RPBE//rev-vdW-DF2 gives the reaction Ru(cymene)(chd)* → Ru(cyclo[CH2CHCHCHCHCH])(cymene)* + H* on Ru(0001) (chd: 1,3-cyclohexadiene, cymene: p-cymene) (remark: this method puts whole depositions too far uphill) a surface reaction energy ΔE, each adsorbate in its own cell of -1.21 eV.